DFT results

When tetragonal Sc2HfAg [P4/mmm] is calculated with r2SCAN, the N(E_F) including spin-orbit coupling is 0.89 per eV per atom.

We ran r2SCAN+U shifted to the HSE06 gap on triclinic BaV13O18 [P1] and found that its zero-frequency electronic refractive index is 2.67, its optical permittivity ε_opt is 7.13, its RI at 589 nm is 2.58, its long-wavelength birefringence is 0.347, its birefringence at a wavelength of 589 nm is 0.592 and its threshold energy for direct absorption of 1 per micrometer is 1.58 eV.

We ran r2SCAN+SOC on Cs3PdH7 [P4/mbm] and found that its valence-band spin splitting is 0.00 meV, its k-linear spin-splitting coefficient of the valence band is 0.00 eV Å, its spin-orbit-induced spin splitting in the conduction band is 0.00 meV and its k-linear conduction-band spin-splitting coefficient is 0.00 eV Å.

We ran HSE06 on orthorhombic Ag3CrO6 [Cmc21] and found that its computed single-spin-channel band gap is 1.99 eV.

When hexagonal ScZr2Al6 [P6/mmm] is calculated with r2SCAN, the ε_2 at 0.5 eV excluding the intraband (Drude) term is 34, the ε_2 at 0.75 eV excluding the intraband (Drude) term is 23, the ε_2 at 1 eV excluding the intraband (Drude) term is 21, the ε_2 at 1.25 eV excluding the intraband (Drude) term is 22, the ε_2 at 1.5 eV excluding the intraband (Drude) term is 22 and the ε_2 at 2 eV excluding the intraband (Drude) term is 17.

When hexagonal CmPtP [P-6m2] is calculated with r2SCAN, the site-projected magnetic moment of curium is 6.88 μ_B and the site-projected magnetic moment of P is -0.04 μ_B.

When triclinic Hg2CdO2(SO4) [P-1] is calculated with HSE06, the computed smallest direct gap is 3.25 eV, the computed band gap including spin-orbit coupling is 3.11 eV and the computed direct band gap with SOC is 3.25 eV.

When C12H12Br2CdN2 [C2/c] is calculated with r2SCAN+rVV10, the ΔH_f is -0.15 eV/atom.